DFT results

4H-carborundum in P6₃mc, Cl-for-C substitution, 4H structure, h site of the C sublattice, charge-neutral, 1 unpaired spin by HSE06 (remark: from a small supercell, whose images affect the defect strongly) -> distance between Cl and its 2 nearest Si neighbours 2.19 Å, spring constant along the Cl–Si axis for each of the 2 nearest Si atoms 4.7 eV/Å², separation between chlorine and its 3rd closest neighbouring silicon atom 2.50 Å, k_stretch(Cl–Si) for the 3rd nearest Si 1.2 eV/Å², interatomic distance r(Cl–Si) to the 4th closest Si atom 2.57 Å, spring constant along the line from chlorine to the 4th closest silicon atom 1.3 eV/Å²